Crystal & Case & Method & Remark & Result \\
\hline
amorphous In-Ga-Zn oxide (In:Ga:Zn = 1:2:1) & O atom (bonded to 1 Ga and 2 Zn at 1.88 to 1.95 Å), defect-free, quenched sample 4 & r2SCAN meta-GGA & such values missed their lab check; a learned potential made the glass & electric quadrupole coupling constant C_Q of the O-17 nucleus 4.97 MHz; quadrupolar asymmetry 0.32 \\
a-In2O3 & O atom (bonded to 3 In; 3.30 Å from the defect) at interstitial H (charge -1; as a hydroxyl; nearest metals In at 2.3 Å, In at 2.6 Å, In at 2.7 Å, In at 2.8 Å and In at 3.0 Å) & HSE06 on r2SCAN geometries & such values missed their lab check; a learned potential made the glass; it may ionize in a larger cell; metals trap two of the electrons, and in HSE06 such forms are almost never as stable as charge +1; includes a lasting rearrangement of the glass & electric quadrupole coupling constant C_Q of the O-17 nucleus 5.52 MHz \\